DFT results

Crystal & Symmetry & Case & Functional & Remark & Result \\
\hline
bare Rh(111) slab & - & surface Rh atom (bonded to 9 Rh, and to O of the adsorbate; 0.1 Å above the adsorbate-free surface's top heavy atom) beside intact adsorbed WOCl4, coverage 1.01 per nm² & r2SCAN ΔSCF on r2SCAN+rVV10 geometries & its lab check passed, but had no case like this; partly dissociated, with a bond stretched by over 18%; at best metastable, as a reacted form is lower & Rh 3d5/2 core-level binding energy relative to E_F (calibrated against one experimental peak) 307.07 eV; binding energy offset of the rhodium 3d5/2 photoemission peak from the substrate's own peak -0.15 eV; Rh 3d5/2 core-level shift excluding final-state screening, relative to the same line of the substrate -0.23 eV; final-state relaxation term in BE(Rh 3d5/2) − BE(substrate Rh 3d5/2) 0.08 eV \\
AlN(0001) with NH₃ adsorbed on a quarter of the first-layer Al atoms and NH₂ on all the others & - & surface Al atom (bonded to 3 N, and to O of the adsorbate; 1.9 Å below the adsorbate-free surface's top heavy atom) beside reacted CO2 (turned into CH2NO2 (with NH2 from the slab, on Al)), coverage 1.00 per nm² & HSE06 ΔSCF on r2SCAN+rVV10 geometries & its lab check passed, but had no case like this; the slab has an unscreened polarization field; the slab's own field lowers the top's lines by roughly 0.55 eV against the substrate's; its calibration, in a metal, may not carry over; other products may be lower & Al 2p3/2 core ionization energy (relative to the vacuum level of the surface with no adsorbate, calibrated using one experimental peak) 77.56 eV \\
θ-Al2O3 & C2/m & Cr migration by the interstitial mechanism, path: the lowest for long-range travel along one line, charge 0 & r2SCAN meta-GGA & a rival form or path lies close; the supercell may bias an open shell's anisotropy; not checked against measurements & migration barrier at a hydrostatic volumetric strain of -1.5% 0.084 eV; migration barrier at a hydrostatic volumetric strain of +1.5% 0.091 eV; activation energy for migration under -2% biaxial strain in the (001) plane 0.052 eV; activation energy for migration under +2% biaxial strain in the (001) plane 0.135 eV; E_m under [100] uniaxial stress at -1% strain 0.087 eV; E_m under [100] uniaxial stress at +1% strain 0.086 eV \\
gaseous Te(hmds) & - & name: (bis(trimethylsilyl)amido)tellurium & ωB97M-V//ωB97X-D3(BJ) & not checked against measurements & AEA 2.04 eV \\
c-Si & - & As(Si)–Nᵢ center, net spin 0 μB at charge +2 and 1 μB at charge +1 & DD-r2SCAN & one charge is never the lowest (negative U); the pair isn't bound at some charges; such values missed their lab check & E_em^vert (e⁻ capture, initial q = +2) 0.90 eV; E_opt (vertical), electron photoionization to the conduction band from charge +1 1.14 eV; vertical optical ionization energy, hole to the valence band, initial charge state +2 0.25 eV \\
wurtzite GaN & P6₃mc, No. 186 & B(Ga)–Mn(Ga) center, charge 0, spin 2, about C1 symmetry, nucleus: N with 3 Ga at 1.92 to 1.94 Å and 1 Mn at 2.00 Å, 2.0 Å from the atom with the most spin & DD-PBE0 on HSE06 geometries & - & a_iso(¹⁴N) 2.52 MHz; dipolar hyperfine coupling T of ¹⁴N (A∥ = A_iso + 2T) -0.63 MHz; ¹⁴N NQCC -0.93 MHz; spin-up minus spin-down electron count in the atom's Voronoi cell 0.051 electrons \\
layered hexagonal (held flat) AlN with Sr on 12.5% of the cation sites and Ge on 12.5% of the cation sites & - & stress-free, one quasi-random Al36Sr6Ge6N48 cell & HSE06 on r2SCAN+rVV10 geometries & not checked against measurements & valence band offset relative to the wurtzite phase (anion-aligned) 0.11 eV; CBM offset from the wurtzite phase with alignment at the anions 0.21 eV \\
SiO₂(101) (α-cristobalite, 4.9 single silanols/nm²) & - & band of the O-H stretch of weakly hydrogen-bonded OH bonded to Si (the higher in wavenumber of 2 such; one mode per cell) at the reacting site after the step O-SiMe3* + BCl3 → O-BCl2* + SiMe3Cl (earlier: SiMe3(NMe2) binds at O-H and loses NMe2 as HNMe2), 1.6 nm² cell & r2SCAN+rVV10 & not checked against measurements; the product may have lower forms & I_IR per cell (E ⊥ surface) 46 km/mol \\
β-Si₃N₄ & P6₃/m, No. 176 & C(Si)–Ti(Si) center, net spin 1 μB at charge -1 and 0 μB at charge -2, in a metastable form at charge -1 & HSE06 hybrid DFT & the spin is unsure & (2-/-) defect level above the top of the valence band 3.34 eV; (2-/-) defect level below the bottom of the conduction band 2.43 eV \\
a shorted capacitor of polar (Pca21) ZrO2 (001) between W(110) electrodes & - & 8 cation planes thick, bcc W strained to fit the film, abrupt single-domain model, polarization counted from cubic fluorite, with 1/2 O removed for each outermost cation at its top interface, polarized toward the top interface & r2SCAN+rVV10 & not checked against measurements & out-of-plane E-field in the film (negative if depolarizing) -1.1 MV/cm \\
individual W adatom on Al(111) at +1.5% (tensile) in-plane biaxial strain & - & - & transition-state theory on r2SCAN+rVV10 & not checked against measurements; the prefactor is assumed, and may be tenfold off; only a scale, as the barrier is under 3 kT & rate per path of the adatom exchange mechanism with a surface-layer atom at 250 °C 6.5e+11 s⁻¹; rate per path of the adatom exchange mechanism with a surface-layer atom at 400 °C 1.6e+12 s⁻¹ \\
single N adatom on the Hf(0001) surface & - & - & transition-state theory on RPBE with PBEsol's prefactor & the same calculation in r2SCAN+rVV10 missed its lab check on barriers; the program warned about an electronic state; the slab's magnetism may be an artefact & site-to-site jump frequency per path along the easiest direction at 25 °C 0.00015 s⁻¹; site-to-site jump frequency per path along the easiest direction at 100 °C 0.41 s⁻¹; site-to-site jump frequency per path along the easiest direction at 250 °C 3400 s⁻¹; site-to-site jump frequency per path along the easiest direction at 400 °C 510000 s⁻¹ \\
fluorinated m-HfO₂(1̄11) at a coverage of 18.3 F atoms nm⁻² & - & Cl atom (bonded to Al, and to Hf of the surface) of intact adsorbed AlMe2Cl, coverage 0.76 per nm² & HSE06 ΔSCF on r2SCAN+rVV10 geometries & its lab check passed, but had no case like this; the surface is metastable, as it has a lower form; a bond of the surface opens & Cl 2p3/2 core ionization energy (relative to the vacuum level of the surface with no adsorbate, calibrated using one experimental peak) 205.31 eV \\
a Ga dangling bond (backed by three N) with added O near the interface of Si3N4 on the polar faces of Al0.25Ga0.75N & - & 0.6 Å into the Al0.25Ga0.75N from interface 1, the metal face, (0001), of Al0.25Ga0.75N against Si3N4 & HSE06 hybrid DFT & one site in one model; the defect moves or rebonds away from this site; the site was built around H, so may be tight; a lower structure may be missing; the passivant also bonds to other atoms; not checked against measurements & energy required to remove the O atom to a free neutral atom at fixed defect charge -1 7.09 eV; energy cost of removing the bound O as a free atom with E_F at the conduction band edge of Al₀.₂₅Ga₀.₇₅N 7.09 eV \\
product adduct in the gas-phase ligand-exchange reaction of AlF₃ with SiH(CH₃)₃ to give AlHF₂ and SiF(CH₃)₃ & - & singlet & ωB97M-V//ωB97X-D3(BJ) & not checked against measurements & relative enthalpy ΔH at 298 K (isolated reactants taken as zero) -81.2 kJ/mol \\
gaseous Pt(MeCp)Me2(NH2) & - & name: amidodimethyl(methylcyclopentadienyl)platinum & ωB97M-V//ωB97X-D3(BJ) & not checked against measurements & vertical ionization potential 7.98 eV; ionization energy (adiabatic) 6.85 eV; AEA with rearrangement upon electron attachment 0.98 eV; vertical detachment energy of the rearranged negative ion 2.97 eV \\
Si₃H₈ adsorbed on Si-terminated PtSi(011) (axes b < a < c) precovered with 6.3 Cl per nm² & - & 1.58 nm² cell & optB88-vdW//rev-vdW-DF2 & the same calculation in rev-vdW-DF2 missed its lab check on clean surfaces & binding energy to the surface (negative if bound) -0.52 eV; adsorption energy relative to that on the clean surface (positive = destabilized) 0.07 eV \\
the reaction SiI3OCH3* → CH3O* + SiI3* on Si-terminated HfSi(210) (axes b < c < a) & - & - & rev-vdW-DF2 & this method missed its lab check; an adsorbate has partly split; the path may rise further; it probably has a faster way to split; only an estimate, as no saddle converged & barrier height from the adsorbed reactant to the transition state 0.15 eV \\
In₂O₃ (Ia-3) doped with hafnium to 4.8×10²⁰ cm⁻³ (1.56% of the indium sites) & - & periodic array of neutral dopants, site beside 6 O, at the undoped r2SCAN lattice, site symmetry 2, no spin-orbit coupling & TASK on r2SCAN geometries & not checked against measurements; another form is close in energy, and other methods may prefer it & Fermi energy E_F above the conduction-band minimum (CBM) 0.747 eV \\
amorphous multicomponent oxide with In, Ga and Zn cations in a mole ratio of 2:3:1 & - & O atom (bonded to 2 In and 2 Ga; 2.66 Å from the defect) at an O vacancy (charge 0; the missing O was bonded to 1 In and 2 Ga; nearest metals In at 1.3 Å, Ga at 1.8 Å, Ga at 2.4 Å, In at 3.3 Å and Zn at 3.5 Å) & r2SCAN meta-GGA & not checked against measurements; a learned potential made the glass; with the core hole its sign may differ & initial-state ΔBE(O 1s) vs. the O mean in the defect-free film 0.32 eV; initial-state O 1s core-level binding energy shift relative to the same atom in the defect-free structure 0.36 eV \\
amorphous In-Ga-Zn oxide (In:Ga:Zn = 2:1:1) & - & O atom (neighbours Ga at 1.85 Å (which has 4 O), Zn at 1.99 Å (4 O), In at 2.12 Å (6 O), In at 2.33 Å (5 O)), defect-free, quenched sample 5, 1 eV broadening, energy scale calibrated to ZnO's measured peak & r2SCAN with half a core hole & such values missed their lab check; a learned potential made the glass & O K-edge onset energy (σ = 0.25 Mb) 532.59 eV; spectral centroid E_c of the oxygen K-edge absorption in the range 528 to 548 eV 539.08 eV; O K-edge XANES peak energy (peak 1 of 2) 534.5 eV; energy position of oxygen K-edge XANES peak 2 of 2 538.3 eV \\
hydroxylated β-Ga2O3(010), with 5.8 terminal OH and 5.8 bridging OH per nm² & - & F atom (in F5W; bonded to W) of the adsorbed product of the step O-H* + WF6 → O-WF5* + HF, coverage 0.73 per nm² & r2SCAN ΔSCF on r2SCAN+rVV10 geometries & not checked against measurements; the product may have lower forms; less sure, as electrons probably drifted into a level that the hole pulls down & ΔBE(F 1s) vs. F bonded to W in WF₆(g) -3.32 eV; F 1s core-level shift minus its initial-state part, relative to F bonded to W in gas-phase WF₆ -1.07 eV \\
non-polar orthorhombic (Pbcn) HfO2 with Sc on 6.25% of the cation sites and Mo on 3.12% of the cation sites & - & stress-free, one quasi-random Hf29Sc2MoO64 cell & r2SCAN+rVV10 & - & ECN of O 2.9; d_mean(O), bond length 2.069 Å \\
rutile (TiO₂) & - & Ru(Ti) center, charge 0, spin 1, about D2h symmetry, nucleus: Ru with 6 O at 1.94 to 2.00 Å, part of the defect and with the most spin & PBEsol on HSE06 geometries & - & spin-up minus spin-down electron count in the atom's Voronoi cell 1.290 electrons \\
individual Ta adatom on Cu(100) at +3% (tensile) in-plane biaxial strain & - & - & r2SCAN+rVV10 & the adatom is metastable, as it's lower once it enters or rearranges the surface; functionals disagree on its spin & d_min(adatom–Cu) at the lowest-energy adsorption site 2.44 Å; vertical distance above the outermost atom of the clean surface, at the minimum-energy site 1.43 Å; Bader charge in the most favourable adsorption site 0.72 e; adatom local spin magnetic moment, magnitude, by Hirshfeld analysis at the energetically most favorable site 1.23 μ_B \\
amorphous In-Ga oxide (In:Ga = 1:5) & - & O atom (bonded to 2 In and 1 Ga; to 1 In and 2 Ga without the defect; 2.95 Å from the defect) at an O vacancy (charge 0; the missing O was bonded to 1 In and 2 Ga; nearest metals Ga at 1.4 Å, In at 2.0 Å, Ga at 2.7 Å, Ga at 2.9 Å and Ga at 3.3 Å) & r2SCAN meta-GGA & not checked against measurements; a learned potential made the glass; with the core hole its sign may differ & initial-state ΔBE(O 1s) vs. the O mean in the defect-free film -0.06 eV; initial-state O 1s core-level binding energy shift relative to the same atom in the defect-free structure 0.41 eV \\
amorphous indium-zinc oxide (2:1 In:Zn) & - & O atom (bonded to 3 In and 1 Zn at 2.10 to 2.22 Å), defect-free, quenched sample 3 & HSE06 on r2SCAN geometries & such values missed their lab check; a learned potential made the glass & ¹⁷O quadrupole coupling C_Q (eQV_zz/h) -2.55 MHz \\
zinc blende GaAs & - & As(Ga)–Be(Ga) center, charge -1, atom: As with 4 As at 2.57 to 2.64 Å, part of the defect & r2SCAN meta-GGA & - & net Bader charge on As in the ground state 0.21 e; As Bader charge variation ΔQ with respect to the perfect lattice 0.88 e \\
reaction HI* + O* → OH* + I* on Si-terminated Mo₅Si₃(110) & - & - & r2SCAN+rVV10//rev-vdW-DF2 & the same calculation in rev-vdW-DF2 missed its lab check & activation energy relative to the separately adsorbed reactants 0.26 eV \\
perovskite CaTiO₃ with 1 K on the Ca site and 1 Ta on the Ti site in 8 formula units & - & one quasi-random cell, stress-free & r2SCAN+rVV10 & not checked against measurements; the perovskite cell's tilts and polarity may come from its cation order & ΔE vs. 0.875 CaTiO₃ (perovskite) + 0.125 KTaO₃ (perovskite) 84.7 meV per formula unit \\
Si0.5Ge0.5(100), with OH on each dimer's Si and H on its Ge, on alternate sides of the row & - & O atom (bonded to Ru, and to Si of the surface; one of 2 alike) of intact adsorbed RuO4, coverage 0.82 per nm² & r2SCAN+rVV10 & one random arrangement of the alloy; at best metastable, as a reacted form is lower; a bond of the surface opens & O–Ru bond length 1.89 Å; interatomic distance of the O-Si bond (adsorbate to substrate) 1.75 Å; height above the topmost non-hydrogen atom of the adsorbate-free surface 0.6 Å \\
amorphous gallium-zinc oxide (1:5 Ga:Zn) & - & O atom (neighbours Zn at 1.98 Å (which has 4 O), Zn at 2.00 Å (4 O), Zn at 2.03 Å (4 O), Zn at 2.04 Å (4 O)), defect-free, quenched sample 4 & r2SCAN meta-GGA & not checked against measurements; a learned potential made the glass & initial-state ΔBE(O 1s) vs. the O mean in the defect-free film 0.33 eV \\